Simulation summary

crystal & system & theory & remark & result \\
\hline
amorphous HfO2 with 6.7 OH per nm² & reaction O-H* + ZnEt2 → O-ZnEt* + C2H6 (ZnEt2 = diethylzinc) at a full inhibitor layer of (dimethylamino)trimethylsilane (bound by SiMe3(NMe2) + H* → SiC3H9* + C2H7N; 2.5 per nm²), less one molecule per cell,, 1.19 nm² cell & HSE06-D3(BJ)//r2SCAN+rVV10 & not checked against measurements; one patch of a glass that a learned potential made & transition-state level, with the zero of energy at the separated reactants -0.77 eV; reaction barrier from the adsorbed state 0.36 eV; TS energy on the inhibited surface relative to that on the uninhibited surface, each at its best site -0.32 eV; E(adsorbed products) − E(separated reactants) -2.32 eV; reaction energy from the separated reactants to the separated products -1.91 eV \\
bare W(110) & reaction SiH(NMe2)3 → SiH(NMe2)2* + NMe2* (SiH(NMe2)3 = tris(dimethylamino)silane) at a full inhibitor layer of butanethiol (bound by BuSH → C4H9S* + ½ H2; 6.1 per nm²), 1.48 nm² cell & rev-vdW-DF2//r2SCAN+rVV10 & not checked against measurements; from a constrained structure, not a true saddle & transition-state level, with the zero of energy at the separated reactants 9.25 eV; reaction barrier from the adsorbed state 9.65 eV; TS energy on the inhibited surface relative to that on the uninhibited surface, each at its best site 10.98 eV \\
clean Ru(0001) & reaction Rh(acac)3 → C15H20O6Rh* + H* (by C-H scission; Rh(acac)3 = tris(acetylacetonato)rhodium) at a full inhibitor layer of aniline (bound by aniline → C6H6N* + ½ H2; 1.9 per nm²), less one molecule per cell,, 1.57 nm² cell & rev-vdW-DF2//r2SCAN+rVV10 & not checked against measurements & transition-state level, with the zero of energy at the separated reactants -0.99 eV; reaction barrier from the adsorbed state 0.27 eV; TS energy on the inhibited surface relative to that on the uninhibited surface, each at its best site 1.66 eV; E(adsorbed products) − E(separated reactants) -1.51 eV \\
bare TiN(100) & reaction C4H4N* + H2 → pyrrole + H* at a full inhibitor layer of pyrrole (bound by pyrrole → C4H4N* + ½ H2; 3.9 per nm²), 1.78 nm² cell & rev-vdW-DF2//r2SCAN+rVV10 & r2SCAN+rVV10 missed its lab check on layers' densities and losses; a lower path may exist & transition-state level, with the zero of energy at the separated reactants 0.79 eV \\
Al$_{2}$O$_{3}$ (amorphous, 7.2 surface F per nm²) & reaction Hf(OtBu)4 → Hf(OtBu)3* + OtBu* (Hf(OtBu)4 = tetrakis(tert-butoxo)hafnium), 2.22 nm² cell & HSE06-D3(BJ)//r2SCAN+rVV10 & r2SCAN+rVV10 missed its lab check on barriers; a higher saddle may lie on the way; an unconfirmed saddle; one patch of a glass that a learned potential made; the slab has a lower form & transition-state level, with the zero of energy at the separated reactants -2.50 eV \\
bare Mo(110) & reaction MoF6 → MoF4* + F* + F* at a full inhibitor layer of aniline (bound by aniline → C6H6N* + ½ H2; 2.6 per nm²), 1.54 nm² cell & r2SCAN+rVV10 & not checked against measurements; the inhibitors move aside, over an unknown barrier & transition-state level, with the zero of energy at the separated reactants -1.29 eV; E(adsorbed products) − E(separated reactants) -2.62 eV \\
w-CoO(0001) with a bridging OH density of 5.7 × 10¹⁴ cm⁻² (Co native oxide model) & reaction MoCl5 → MoCl4* + Cl* at a full inhibitor layer of 3-hexyne (bound by hexyne + H* → C6H11*; 2.8 per nm²), 1.40 nm² cell & optB88-vdW//r2SCAN+rVV10 & not checked against measurements; from a constrained structure, not a true saddle; its electronic state is in doubt; this method nearly closes the oxide's gap & transition-state level, with the zero of energy at the separated reactants 0.29 eV; TS energy on the inhibited surface relative to that on the uninhibited surface, each at its best site 4.25 eV \\
alpha-cristobalite SiO$_{2}$(101) with 4.9 surface hydroxyls per nm² present as single silanols & reaction O-[C3H9Si]* + HfCl4 → O-HfCl3* + [C3H9Si]Cl at a full inhibitor layer of (dimethylamino)trimethylsilane (bound by SiMe3(NMe2) + H* → SiC3H9* + C2H7N; 2.5 per nm²), less one molecule per cell,, 1.63 nm² cell & rev-vdW-DF2//r2SCAN+rVV10 & not checked against measurements & transition-state level, with the zero of energy at the separated reactants 1.16 eV; reaction barrier from the adsorbed state 2.07 eV; E(adsorbed products) − E(separated reactants) -0.60 eV; reaction energy from the separated reactants to the separated products -0.03 eV \\
amorphous WO3 with 4.1 OH per nm² (a model of tungsten's native oxide) & reaction O-H* + MoCl5 → O-MoCl4* + HCl at a full inhibitor layer of 3-hexyne (bound by hexyne + H* → C6H11*; 2.7 per nm²), less one molecule per cell,, 1.46 nm² cell & rev-vdW-DF2//r2SCAN+rVV10 & not checked against measurements; from a constrained structure, not a true saddle; one patch of a glass that a learned potential made; the products lie above the transition state & transition-state level, with the zero of energy at the separated reactants 0.22 eV; TS energy on the inhibited surface relative to that on the uninhibited surface, each at its best site 0.32 eV \\
bare Cu(100) & reaction Ru(tmm)(CO)3 → Ru(tmm)(CO)2* + CO* (Ru(tmm)(CO)3 = tricarbonyl(trimethylenemethane)ruthenium), 1.01 nm² cell & rev-vdW-DF2//r2SCAN+rVV10 & r2SCAN+rVV10 missed its lab check on barriers; a higher saddle may lie on the way & transition-state level, with the zero of energy at the separated reactants -0.50 eV \\
hydroxylated monoclinic ZrO2(-111), with 4.5 bridging OH per nm², carrying the product of O-H* + MoO2Br2 → O-MoO2Br* + HBr & reaction MoO2Br* + H2 → MoHO2* + HBr, 1.33 nm² cell & rev-vdW-DF2//r2SCAN+rVV10 & not checked against measurements; the reference surface relaxed to a lower form & transition-state level, with the zero of energy at the separated reactants 1.52 eV; E(adsorbed products) − E(separated reactants) 1.43 eV; reaction energy from the separated reactants to the separated products 1.64 eV; product desorption energy 0.21 eV \\
hydroxylated hexagonal La$_{2}$O$_{3}$(0001) (10.0 OH/nm²) & reaction [C4H9S]* + Ru(tmm)(CO)3 → [C4H9S]Ru(tmm)(CO)2* + CO (Ru(tmm)(CO)3 = tricarbonyl(trimethylenemethane)ruthenium) at a full inhibitor layer of butanethiol (bound by BuSH + OH* → C4H9S* + H2O; 5.8 per nm²), 1.20 nm² cell & optB88-vdW//r2SCAN+rVV10 & not checked against measurements; from a constrained structure, not a true saddle; the slab has a lower form; the surface has many forms, and lower ones may exist & transition-state level, with the zero of energy at the separated reactants 5.84 eV; reaction barrier from the adsorbed state 6.31 eV \\
clean Rh(111) & reaction [C6H5N]H* + Ru(EtCp)2 → [C6H5N]Ru(EtCp)* + EtCpH (Ru(EtCp)2 = bis(ethylcyclopentadienyl)ruthenium) at a full inhibitor layer of aniline (bound by aniline → C6H6N* + ½ H2; 3.0 per nm²), less one molecule per cell,, 0.99 nm² cell & r2SCAN+rVV10 & not checked against measurements; an unconfirmed saddle; r2SCAN+rVV10's magnetism here may be an artefact & transition-state level, with the zero of energy at the separated reactants 1.48 eV; reaction barrier from the adsorbed state 2.65 eV \\
amorphous MoO3 with 4.1 OH per nm² (a model of molybdenum's native oxide), carrying the product of O-H* + Ru(tmm)(CO)3 → O-Ru(CO)3(tmm·H)* & reaction Ru(CO)3(tmm·H)* + H2 → Ru(CO)2(tmm·H)(H2)* + CO, 1.46 nm² cell & ωB97M-V//r2SCAN+rVV10 & not checked against measurements; one patch of a glass that a learned potential made; the ligand could probably leave far faster unaided & transition-state level, with the zero of energy at the separated reactants 1.22 eV \\
amorphous InGaZnO$_{4}$ surface with an OH density of 6.9 nm⁻² & reaction [C6H5N]H* + Ru(EtCp)2 → [C6H5N]Ru(EtCp)* + EtCpH (Ru(EtCp)2 = bis(ethylcyclopentadienyl)ruthenium) at a full inhibitor layer of aniline (bound by aniline + OH* → C6H6N* + H2O; 4.3 per nm²), less one molecule per cell,, 1.16 nm² cell & rev-vdW-DF2//r2SCAN+rVV10 & not checked against measurements; a higher saddle may lie on the way; one patch of a glass that a learned potential made; the slab has a lower form & transition-state level, with the zero of energy at the separated reactants 3.29 eV \\
hydroxylated rutile SnO$_{2}$(110), with 4.7 terminal OH and 4.7 bridging OH per nm² & reaction O-H* + MoCl5 → O-MoCl4* + HCl at a full inhibitor layer of (dimethylamino)trimethylsilane (bound by SiMe3(NMe2) + H* → SiC3H9* + C2H7N; 2.3 per nm²), 1.29 nm² cell & optB88-vdW//r2SCAN+rVV10 & not checked against measurements; a higher saddle may lie on the way; from a constrained structure, not a true saddle; sensitive to the slab's thickness & transition-state level, with the zero of energy at the separated reactants 1.62 eV; reaction barrier from the adsorbed state 2.12 eV; TS energy on the inhibited surface relative to that on the uninhibited surface, each at its best site 2.77 eV \\
clean CoSi$_{2}$(111) terminated by a Si-Co-Si trilayer & reaction [C6H6N]* + MoCl5 → Cl* + [C6H6N]MoCl4 at a full inhibitor layer of aniline (bound by aniline → C6H6N* + H*; 3.6 per nm²), less one molecule per cell,, 1.10 nm² cell & optB88-vdW//r2SCAN+rVV10 & not checked against measurements; from a constrained structure, not a true saddle & transition-state level, with the zero of energy at the separated reactants -1.83 eV; reaction barrier from the adsorbed state 0.21 eV \\
amorphous Si$_{3}$N$_{4}$ with 4.3 NH$_{2}$ and 4.3 NH per 100 Å² of surface & reaction N-H* + Hf(NMe2)4 → N-Hf(NMe2)3* + HNMe2 (Hf(NMe2)4 = tetrakis(dimethylamido)hafnium) at a full inhibitor layer of pinacolborane (bound by HBpin + H* → BC6H12O2* + H2; 1.7 per nm²), 1.16 nm² cell & r2SCAN+rVV10 & not checked against measurements; its edge-sharing tetrahedra may be unusually reactive; one patch of a glass that a learned potential made; the slab has a lower form & transition-state level, with the zero of energy at the separated reactants 0.44 eV; reaction barrier from the adsorbed state 1.30 eV; TS energy on the inhibited surface relative to that on the uninhibited surface, each at its best site 1.35 eV; E(adsorbed products) − E(separated reactants) 0.38 eV; reaction energy from the separated reactants to the separated products 0.94 eV \\
bare cubic TaN(100), distorted & reaction [C2H5O]* + Hf(NMe2)4 → NMe2* + [C2H5O]Hf(NMe2)3 (Hf(NMe2)4 = tetrakis(dimethylamido)hafnium) at a full inhibitor layer of ethanol (bound by EtOH → C2H5O* + ½ H2; 7.8 per nm²), less one molecule per cell,, 1.54 nm² cell & r2SCAN+rVV10 & not checked against measurements; a structure isn't fully relaxed; from a constrained structure, not a true saddle; the ideal slab's distortion is peculiar to this cell & transition-state level, with the zero of energy at the separated reactants 4.10 eV \\
ZnO(0001) (wurtzite, hydroxylated, bridging OH 5.6/nm²) & reaction O-H* + Ru(dmbd)(CO)3 → O-Ru(CO)3(dmbd·H)* (Ru(dmbd)(CO)3 = tricarbonyl(2,3-dimethylbutadiene)ruthenium), 1.08 nm² cell & optB88-vdW//r2SCAN+rVV10 & r2SCAN+rVV10 missed its lab check on barriers; a lower path may exist; the polar slab has an unscreened field & transition-state level, with the zero of energy at the separated reactants 0.75 eV \\